clean Au(111) single-crystal surface, ordered monolayer of the thiol C11H24S (R-SH → RS* + ½ H2, R = undecyl), coverage 4.58 molecules nm⁻², 1 per surface cell; BEEF-vdW on rev-vdW-DF2 geometries (remark: not checked against measurements; without the metal adatoms that real thiolates bind; without the herringbone reconstruction); reaction energy per molecule relative to the uncoated surface and gas-phase molecules (negative = favorable) -0.79 eV
SiH3Cl adsorbed on hydroxylated m-ZrO2(-111), 4.5 bridging OH nm⁻², non-dissociative adsorption, θ = 0.75 nm⁻²; HSE06-D3//r²SCAN+rVV10 (remark: not checked against measurements; a bond of the surface opens); energy of adsorption, negative when adsorption is favorable -1.89 eV
interfacial Ag at coincident Cu(111)/Ru(0001), one solute per 0.72 nm² of interface, lattice-matched at 13:12 surface cells with a 16.1° twist, mismatch strain of -2.7% and -2.7% taken up by Ru; RPBE (remark: the same calculation in r2SCAN missed its lab check; an idealized interface, with no sites tried inside the Ru; the conductor would break within itself first); ΔW_sep per solute atom (Rice-Wang), solute on the Cu fracture surface, negative for embrittlement -0.42 eV
TiN(111) with a full monolayer of O at the next-layer N lattice sites and 1/3 ML H bonded to O, reaction O-H* + Hf(NMe2)4 → O-Hf(NMe2)3* + HNMe2 (with further changes of bonds; Hf(NMe2)4 = tetrakis(dimethylamido)hafnium), 0.93 nm² slab cell, gas phase at 10 Pa; transition-state theory on optB88-vdW//r²SCAN+rVV10 (remark: r2SCAN+rVV10 missed its lab check on sticking probabilities; a lower, reacted state exists; an upper limit; no saddle was found); log10 γ (γ = reaction probability per collision) at 250 °C 0.0
amorphous In-Ga-Zn oxide (In:Ga:Zn = 2:2:1); DD-RSH-CAM (Thomas-Fermi range) (remark: a learned potential made the glass; this method's gaps are too wide, to judge by measurements; larger cells give narrower gaps); calculated bandgap with tail states included 4.27 eV
one Sb atom on free-standing monolayer 1T-PtS2 with one S vacancy in the upper face, where it lands from below; r²SCAN+rVV10; Bader charge of Sb 0.94 e; Hirshfeld spin moment of Sb 0.44 Bohr magnetons; total spin moment M_tot 1 Bohr magnetons; minimum Sb–S distance 2.41 Å; minimum Sb–Pt distance 2.64 Å
dissociation of adsorbed RhH into adsorbed Rh and adsorbed H on Si-terminated RhSi(011) with the MnP structure (b < a < c setting); RPBE//rev-vdW-DF2 (remark: this method puts whole depositions too far uphill); reaction energy with each species adsorbed separately 0.07 eV
a-InGaZnO (In:Ga:Zn = 5:1:3), O atom (neighbours Ga at 1.81 Å (which has 4 O), Zn at 1.94 Å (4 O), In at 2.27 Å (5 O); 2.98 Å from the defect) at an O vacancy (charge +1; the missing O was bonded to 4 In; nearest metals In at 2.0 Å, In at 2.0 Å, In at 2.3 Å, In at 3.6 Å and In at 3.7 Å); HSE06 on r²SCAN geometries (remark: not checked against measurements; a learned potential made the glass; it may ionize in a larger cell; this form is never the stable one in HSE06); ¹⁷O isotropic hyperfine coupling constant -52.7 MHz; smallest-magnitude ¹⁷O A-tensor principal component -44.1 MHz; principal value of A(¹⁷O) with the second-largest magnitude -44.4 MHz; largest-magnitude principal value of the ¹⁷O hyperfine tensor -69.6 MHz
gas-phase reaction P(nPr)3 → PH(nPr)2 + propene; r²SCAN-D4//PBE0-D3(BJ) (remark: not checked against measurements); reaction enthalpy at 298 K 104.1 kJ mol⁻¹
amorphous Si3N4 with 4.3 NH2 and 4.3 NH per nm², carrying the product of Ru(chd)(CO)3 → Ru(chd)(CO)2* + CO, reaction Ru(chd)(CO)2* + H2 → RuH(CO)2(chd·H)* (and then RuC8H10O2 leaves to the gas), 1.16 nm² slab cell, gas phase at 10 Pa; transition-state theory on rev-vdW-DF2//r²SCAN+rVV10 (remark: not checked against measurements; an upper limit; its edge-sharing tetrahedra may be unusually reactive; one patch of a glass that a learned potential made; the slab has a lower form); log10 of the net rate per site in s⁻¹ at 150 °C, ignoring competing reactions -5.1; log10 of the net rate per site in s⁻¹ at 250 °C, ignoring competing reactions -3.4; log10 of the net rate per site in s⁻¹ at 350 °C, ignoring competing reactions -2.2; log10 of the net rate per site in s⁻¹ at 450 °C, ignoring competing reactions -1.4
the aqueous conversion of [CeF2(H2O)6]⁺ (dodecahedral, doublet) to [CeF2(H2O)5]⁺ (pentagonal bipyramidal, doublet), balanced by liquid water; ωB97M-V/SMD//B3LYP-D4 with no outer waters (remark: not checked against measurements); ΔG° at 25 °C 3.5 kJ mol⁻¹
CoSi2 (space group Fm-3m), Mg on Co's site; optB86b-vdW on r²SCAN geometries (remark: not checked against measurements); solution energy of Mg relative to bulk Mg and bulk Co 3.61 eV